compound; space group; case; method; calculated band gap [eV]
Mn2 O8 Sr3; R-3m; in the Ba3Mn2O8 lattice; PBEsol; 0.97